Calculated properties

DFT (LDA) predicts that fcc Ir has a near-Fermi-level density of states (DOS, window half-width ≈ 0.4 eV) of 0.906 states/eV per atom, a G$_{VRH}$ of 232.6 GPa, an aggregate Young's modulus Y (VRH) of 579.9 GPa, a second-order elastic constant C$_{11}$ of 614.3 GPa, a second-order elastic constant C$_{12}$ of 264.4 GPa and a second-order elastic constant C$_{44}$ of 281.5 GPa. As measured, it has a shear modulus of 210 GPa (fcc, 298 K, annealed), a Young's modulus of 515 GPa (fcc), a C11 of 580 GPa (fcc, 298 K), a C12 of 242 GPa (single crystal, 300 K) and a C44 of 256 GPa (fcc, 298 K).

DFT-PBE gives the (001) surface plane of NaCl-type HfC (9.3 Å thick film) a near-Fermi-level density of states (DOS, window half-width ≈ 0.2 eV) of 0.154 states/eV per atom.

RPBE gives W in Im-3m a near-Fermi-level density of states (DOS, window half-width ≈ 0.2 eV) of 0.444 states/eV per atom and an average Fermi velocity of 8.026 10⁵ m/s.

DFT-PBE gives the (010) surface plane of LiBC$_5$ in Amm2, No. 38 (3.8 Å thick film) a WF of 5.68 eV.

DFT-PBE gives an In-for-Si substitution (site 5 of 7) in SnSi$_7$C$_8$ in P3m1, No. 156 (with 14.3% indium) (remark: doubtful) a net spin magnetization integrated over the cell of 0.131 μ_B and a largest on-site spin moment of 0.068 μ_B.

DFT-PBE predicts that PdAg$_3$ intermetallic in I4/mmm, No. 139 has a near-Fermi-level density of states (DOS, window half-width ≈ 0.2 eV) of 0.291 states/eV per atom and an average Fermi velocity of 10.03 10⁵ m/s.

DFT-PBE gives the (11-20) surface of Cd2AsCl in P3m1 (9.0 Å film) a mean nearest-neighbour (NN) spacing of 2.592 Å, a vertical distance between the film's topmost and bottommost nuclei of 7.851 Å and a shortest interatomic contact of 2.544 Å.

DFT-PBE gives the (001) surface plane of galena (PbS) in Fm$\bar{3}$m, No. 225 (14.8 Å thick film) (remark: doubtful: it includes the strain energy of another functional's geometry) a surface formation energy of 0.21 J/m^2.

DFT-PBEsol predicts that the (11$\bar{2}$0) surface plane of BaAg$_2$Ga intermetallic in R$\bar{3}$m, No. 166 (9.1 Å thick film) has a WF of 3.39 eV.

optB88-vdW gives BiSbSe$_2$Te in R3m, No. 160 a conduction-band effective mass of 0.12 m0.

DFT-PBEsol predicts that a thin (001)-oriented layer of PbBi intermetallic (thickness ~13 Å, Ge replacing the outermost Pb atoms) has a mean nearest-neighbour (NN) spacing of 2.932 Å, a z$_{max}$ − z$_{min}$ of the atomic positions of 9.174 Å and a d$_{NN}$ between a substituted site and the rest of the film of 2.778 Å.

PET-OMat-S (machine-learned potential) predicts that the (111) surface plane of body-centered cubic Nb (7.5 Å thick film) has a surface formation energy of 2.25 J/m^2. As measured, Nb (Im-3m) has a mean surface energy of 2.1 J/m² (high temperature, printed temperature unit doubtful).

LAK gives the (110) surface plane of GeSiO$_4$ in C222$_1$, No. 20 (15.0 Å thick film) a valence band maximum below the vacuum level of 8.70 eV.

DFT-PBEsol gives a neutral Cr monovacancy in chromite (FeCr$_2$O$_4$) (28-atom host supercell) an average outward displacement of the defect's nearest neighbors of 0.193 Å and a maximum change in position of a host atom of 0.245 Å.

vdW-DF-cx gives the (11$\bar{2}$0) surface plane of cadmium mercury sulfide (CdHgS$_2$) in P3m1, No. 156 (4.1 Å thick film) (remark: doubtful: it includes the strain energy of another functional's geometry) a surface formation energy of 0.36 J/m^2.

DFT-PBEsol gives AlBPN in I2$_1$2$_1$2$_1$, No. 24 a mass per unit volume of 3.078 g/cm^3, a mean nearest-neighbour (NN) spacing of 1.802 Å, a lattice parameter a of 4.057 Å, a lattice constant b of 4.714 Å, a c-axis length of 9.340 Å and an average nearest-neighbor distance around N (CN = 4) of 1.762 Å.

r2SCAN+D3(BJ) predicts that a Cl-for-F substitution in lithium fluoride (LiF) in Fm$\bar{3}$m, No. 225 (substituted fraction x = 1/27) has a ΔE$_{sub}$ of 3.72 eV.

DFT-PBEsol gives the (010) surface plane of tungsten molybdenum oxide (WMoO$_4$) in Cmmm, No. 65 (3.5 Å thick film) a near-Fermi-level density of states (DOS, window half-width ≈ 0.2 eV) of 0.670 states/eV per atom.

DFT-PBE gives the (10$\bar{1}$0) surface plane of L11 PtCu in R$\bar{3}$m, No. 166 (6.3 Å thick film) a surface formation energy of 1.79 J/m^2.

DFT-HSE06 predicts that Ga$_2$Al$_2$As$_3$Sb in R3m, No. 160 has a calculated widest gap in the density of states around E$_F$ of 0.450 eV and a calculated energy separation between the highest filled and lowest empty states of 0.450 eV.

PW91 predicts that the (100) surface plane of palladium nickel germanide (PdNiGe$_2$) in Pmn2$_1$, No. 31 (5.4 Å thick film) (remark: doubtful: it includes the strain energy of another functional's geometry) has a surface formation energy of 1.20 J/m^2.

DFT-PBE gives a nanosheet of molybdenum rhenium sulfide (MoReS$_4$) in Cm, No. 8 (2 monolayers) a near-Fermi-level density of states (DOS, window half-width ≈ 0.2 eV) of 0.467 states/eV per atom.

DFT-r2SCAN gives magnesium zinc oxide (Mg$_3$ZnO$_4$) in Pm$\bar{3}$m, No. 221 a V/N of 9.4 Å3/atom.

DFT (LDA) gives cobalt nickel boride (CoNiB$_2$) in Amm2, No. 38 (remark: doubtful: the average over energy may be far from the value at the Fermi level itself, and can even change the other way) a near-Fermi-level density of states (DOS, window half-width ≈ 0.4 eV) of 0.474 states/eV per atom.